Simulation summary

## (1 0 1) Pd$_4$RhZn$_5$ surface [P4/mmm], 11.9-Å-thick slab
DFT (PBEsol) results
density of states within about 0.2 eV of the Fermi level: 0.339 states/eV per atom

## CuGaY$_2$, (110) slab, about 7 Å thick, with gold in place of the outermost gallium
SOGGA results
density of states within about 0.2 eV of the Fermi level: 0.824 states/eV per atom